A surface As atom (bonded to 2 Ga and In, and to Si of the adsorbate; 0.5 Å below the adsorbate-free surface's top heavy atom) beside reacted SiH2Cl2 (split into ClH2Si (on As) and Cl (on Ga)) on pristine In$_{0.5}$Ga$_{0.5}$As (110) facet (surface coverage 0.69 nm⁻²) was studied in HSE06 ΔSCF on r2SCAN+rVV10 geometries (remark: its lab check passed, but had no case like this; the alloy is an ordered stand-in; its calibration, in a metal, may not carry over; other products may be lower), where its BE(As 3d5/2) relative to E$_{vac}$ of the surface prior to adsorption (single-line experimental calibration) equals 46.07 eV.